Computed values

Formula  Symmetry  Functional  Density [g/cm³]  Mean distance to the nearest neighbour [Å]  Lattice constant a [Å]  Lattice constant b [Å]  Lattice constant c [Å]  Β of the conventional cell [°]
BaNbSbO$_{6}$  Cm  r²SCAN  5.201  1.986  10.07  3.952  7.886  114.2